DFT results

detailed balance with unit sticking on RPBE//rev-vdW-DF2 gives AlHCl2 on W(110) (remark: the same calculation in rev-vdW-DF2 missed its lab check on binding energies) a log₁₀ of the desorption rate coefficient in s⁻¹ at 200 °C of -5.1, a log₁₀ of the desorption rate coefficient in s⁻¹ at 300 °C of -1.3 and a log₁₀ of the desorption rate coefficient in s⁻¹ at 400 °C of 1.3.
detailed balance with unit sticking on r2SCAN+rVV10//rev-vdW-DF2 predicts that CH3CH2CHCH2 on Ru(10-11) (remark: the same calculation in rev-vdW-DF2 missed its lab check on binding energies) has a log₁₀ of the desorption rate coefficient in s⁻¹ at 200 °C of -4.2, a log₁₀ of the desorption rate coefficient in s⁻¹ at 300 °C of -0.3 and a log₁₀ of the desorption rate coefficient in s⁻¹ at 400 °C of 2.4.
detailed balance with unit sticking on rev-vdW-DF2 gives SiF3I on Si-terminated MnP-type RhSi(011), axes b < a < c (remark: this method missed its lab check on binding energies) a log₁₀ of the desorption rate coefficient in s⁻¹ at 200 °C of 11.9, a log₁₀ of the desorption rate coefficient in s⁻¹ at 300 °C of 12.5 and a log₁₀ of the desorption rate coefficient in s⁻¹ at 400 °C of 12.9.
detailed balance with unit sticking on r2SCAN+rVV10//rev-vdW-DF2 gives SiF2(CH3)2 on Mo(110) (remark: the same calculation in rev-vdW-DF2 missed its lab check on binding energies) a log₁₀ of the desorption rate coefficient in s⁻¹ at 200 °C of 10.1, a log₁₀ of the desorption rate coefficient in s⁻¹ at 300 °C of 11.0 and a log₁₀ of the desorption rate coefficient in s⁻¹ at 400 °C of 11.6.
detailed balance with unit sticking on r2SCAN+rVV10//rev-vdW-DF2 predicts that CH3Cl on Al-terminated Al3Ta(110) (remark: the same calculation in rev-vdW-DF2 missed its lab check on binding energies) has a log₁₀ of the desorption rate coefficient in s⁻¹ at 200 °C of 11.2, a log₁₀ of the desorption rate coefficient in s⁻¹ at 300 °C of 11.7 and a log₁₀ of the desorption rate coefficient in s⁻¹ at 400 °C of 12.0.
detailed balance with unit sticking on r2SCAN+rVV10//rev-vdW-DF2 predicts that C2H2 adsorbed on Si-terminated TiSi2(111) (Strukturbericht C54) (remark: the same calculation in rev-vdW-DF2 missed its lab check on binding energies) has a log₁₀ of the desorption rate coefficient in s⁻¹ at 200 °C of -9.9, a log₁₀ of the desorption rate coefficient in s⁻¹ at 300 °C of -5.1 and a log₁₀ of the desorption rate coefficient in s⁻¹ at 400 °C of -1.9.
detailed balance with unit sticking on optB88-vdW//rev-vdW-DF2 gives the Al(CH3CH(CH2)CH3)2I surface species on the Al-terminated (110) facet of γ-phase TiAl (remark: the same calculation in rev-vdW-DF2 missed its lab check on binding energies; some starts fell apart, so it may be short-lived) a log₁₀ of the desorption rate coefficient in s⁻¹ at 200 °C of 2.7, a log₁₀ of the desorption rate coefficient in s⁻¹ at 300 °C of 5.5 and a log₁₀ of the desorption rate coefficient in s⁻¹ at 400 °C of 7.5.
detailed balance with unit sticking on RPBE//rev-vdW-DF2 predicts that HCN adsorbed on Si-terminated tetragonal MoSi2(112) (remark: the same calculation in rev-vdW-DF2 missed its lab check on binding energies; the surface itself rearranges) has a log₁₀ of the desorption rate coefficient in s⁻¹ at 200 °C of 8.6, a log₁₀ of the desorption rate coefficient in s⁻¹ at 300 °C of 10.1 and a log₁₀ of the desorption rate coefficient in s⁻¹ at 400 °C of 11.2.
detailed balance with unit sticking on optB88-vdW//rev-vdW-DF2 predicts that SiCl3N(CH3)2 on Si-terminated NbSi2(10-12) (remark: the same calculation in rev-vdW-DF2 missed its lab check on binding energies) has a log₁₀ of the desorption rate coefficient in s⁻¹ at 200 °C of 9.5, a log₁₀ of the desorption rate coefficient in s⁻¹ at 300 °C of 10.9 and a log₁₀ of the desorption rate coefficient in s⁻¹ at 400 °C of 11.8.
detailed balance with unit sticking on r2SCAN+rVV10//rev-vdW-DF2 predicts that CH3NCH2 adsorbed on the Si/Ti-terminated Ti5Si3(0001) surface (remark: the same calculation in rev-vdW-DF2 missed its lab check on binding energies; run without spin, with rev-vdW-DF2's change with spin added; the program warned about an electronic state) has a log₁₀ of the desorption rate coefficient in s⁻¹ at 200 °C of -14.1, a log₁₀ of the desorption rate coefficient in s⁻¹ at 300 °C of -8.5 and a log₁₀ of the desorption rate coefficient in s⁻¹ at 400 °C of -4.6.
detailed balance with unit sticking on RPBE//rev-vdW-DF2 gives CH2CHI adsorbed on Ir(111) (remark: the same calculation in rev-vdW-DF2 missed its lab check on binding energies; some starts fell apart, so it may be short-lived) a log₁₀ of the desorption rate coefficient in s⁻¹ at 200 °C of 11.3, a log₁₀ of the desorption rate coefficient in s⁻¹ at 300 °C of 12.4 and a log₁₀ of the desorption rate coefficient in s⁻¹ at 400 °C of 13.1.
detailed balance with unit sticking on RPBE//rev-vdW-DF2 predicts that cyclo[CH2CH2CH2CHCH] adsorbed on Ni-terminated δ-Ni2Si(100) (axes b < a < c) (remark: the same calculation in rev-vdW-DF2 missed its lab check on binding energies) has a log₁₀ of the desorption rate coefficient in s⁻¹ at 200 °C of 12.4, a log₁₀ of the desorption rate coefficient in s⁻¹ at 300 °C of 13.3 and a log₁₀ of the desorption rate coefficient in s⁻¹ at 400 °C of 13.8.
detailed balance with unit sticking on optB88-vdW//rev-vdW-DF2 gives CH3Cl adsorbed on the Co/Si-terminated CoSi2(110) surface (remark: the same calculation in rev-vdW-DF2 missed its lab check on binding energies) a log₁₀ of the desorption rate coefficient in s⁻¹ at 200 °C of 9.5, a log₁₀ of the desorption rate coefficient in s⁻¹ at 300 °C of 10.4 and a log₁₀ of the desorption rate coefficient in s⁻¹ at 400 °C of 11.0.
detailed balance with unit sticking on rev-vdW-DF2 gives SiHF3 on Rh(111) (remark: this method missed its lab check on binding energies; some starts fell apart, so it may be short-lived) a log₁₀ of the desorption rate coefficient in s⁻¹ at 200 °C of 13.3, a log₁₀ of the desorption rate coefficient in s⁻¹ at 300 °C of 13.5 and a log₁₀ of the desorption rate coefficient in s⁻¹ at 400 °C of 13.6.
detailed balance with unit sticking on rev-vdW-DF2 predicts that SiCl3F adsorbed on Si-terminated TaSi2(10-12) (remark: this method missed its lab check on binding energies) has a log₁₀ of the desorption rate coefficient in s⁻¹ at 200 °C of 12.5, a log₁₀ of the desorption rate coefficient in s⁻¹ at 300 °C of 13.0 and a log₁₀ of the desorption rate coefficient in s⁻¹ at 400 °C of 13.4.
detailed balance with unit sticking on r2SCAN+rVV10//rev-vdW-DF2 gives Al(CH3CH(CH2)CH3)2F(ads) on aluminum/nickel-terminated NiAl(110) (remark: the same calculation in rev-vdW-DF2 missed its lab check on binding energies) a log₁₀ of the desorption rate coefficient in s⁻¹ at 200 °C of -1.4, a log₁₀ of the desorption rate coefficient in s⁻¹ at 300 °C of 2.1 and a log₁₀ of the desorption rate coefficient in s⁻¹ at 400 °C of 4.5.